Relaxed structures from a DFT study of the reaction CH3CH(CH3)OH* → CH3CH(CH3)O* + H* on Mo(110) precovered with 4.5 N(CH3)2 per nm²

They can include metastable forms and reference structures, such as a clean host or a free molecule. Learned potentials proposed many of the starting structures, and made any amorphous part.

A slab (C10H30Mo64N5), relaxed in rev-vdW-DF2 with the first 32 atoms held:
109
Lattice="10.9074 0 0 -3.6358 10.2836 0 0 0 25" pbc="T T F"
Mo 0 0 6
Mo 2.727 0 6
Mo 5.454 0 6
Mo 8.181 0 6
Mo -0.909 2.571 6
Mo 1.818 2.571 6
Mo 4.545 2.571 6
Mo 7.272 2.571 6
Mo -1.818 5.142 6
Mo 0.909 5.142 6
Mo 3.636 5.142 6
Mo 6.363 5.142 6
Mo -2.727 7.713 6
Mo 0 7.713 6
Mo 2.727 7.713 6
Mo 5.454 7.713 6
Mo 0.909 1.285 8.226
Mo 3.636 1.285 8.226
Mo 6.363 1.285 8.226
Mo 9.089 1.285 8.226
Mo 0 3.856 8.226
Mo 2.727 3.856 8.226
Mo 5.454 3.856 8.226
Mo 8.181 3.856 8.226
Mo -0.909 6.427 8.226
Mo 1.818 6.427 8.226
Mo 4.545 6.427 8.226
Mo 7.272 6.427 8.226
Mo -1.818 8.998 8.226
Mo 0.909 8.998 8.226
Mo 3.636 8.998 8.226
Mo 6.363 8.998 8.226
Mo 7.253 2.581 10.441
Mo 3.657 5.132 10.446
Mo 6.377 5.133 10.437
Mo 5.448 7.731 10.447
Mo 8.172 7.717 10.448
Mo 1.783 2.607 10.483
Mo 4.51 2.6 10.47
Mo 9.983 2.588 10.478
Mo -1.792 5.113 10.472
Mo 0.945 5.104 10.491
Mo -0.023 7.728 10.467
Mo 2.7 7.74 10.481
Mo -3.622 10.272 10.455
Mo -0.88 10.253 10.482
Mo 1.837 10.266 10.456
Mo 4.561 10.275 10.453
Mo 9.107 1.249 12.536
Mo 3.628 1.302 12.531
Mo 6.334 1.29 12.52
Mo -0.882 6.417 12.532
Mo 1.818 6.405 12.54
Mo 4.536 6.445 12.529
Mo 7.277 6.45 12.535
Mo 0.926 1.272 12.552
Mo 6.382 8.993 12.611
Mo 5.469 3.826 12.671
Mo 8.13 3.876 12.655
Mo -1.822 9.046 12.702
Mo 3.652 8.956 12.682
Mo -0.078 3.869 12.931
Mo 2.735 3.87 12.935
Mo 0.928 9.001 12.896
N 9.129 3.676 14.539
N 4.397 4.127 14.525
N -0.614 8.851 14.507
N 2.504 9.195 14.506
H 6.251 1.076 14.642
N 1.311 3.692 14.604
H 4.419 6.309 14.62
H 9.437 1.538 14.72
H -0.606 6.71 14.694
H 1.077 1.557 14.795
H 3.121 0.616 14.987
H 8.504 5.66 14.985
H 4.407 2.104 15.143
H 1.294 5.749 15.079
H 2.499 7.157 15.053
C 4.646 5.394 15.219
C 6.342 0.15 15.255
C 8.999 2.41 15.265
C -0.776 7.631 15.294
C 1.299 2.462 15.4
H 7.94 2.207 15.491
C 4.636 3.097 15.545
C 8.649 4.696 15.488
H 5.699 5.473 15.545
C 2.661 8.137 15.511
C -0.718 9.941 15.48
C 1.289 4.779 15.589
H 7.347 0.156 15.716
H -1.789 7.582 15.735
H 2.262 2.292 15.903
H 5.695 3.1 15.876
H 7.673 4.389 15.91
H 3.682 8.152 15.944
H -1.732 9.986 15.925
H 5.59 0.272 16.06
H 4 5.505 16.113
H -0.036 7.573 16.117
H 9.539 2.434 16.233
H 0.526 2.514 16.185
H 0.383 4.726 16.219
H 2.162 4.718 16.264
H -1.564 4.83 16.342
H 1.943 8.274 16.344
H 0.006 9.799 16.307
H 4.016 3.282 16.447
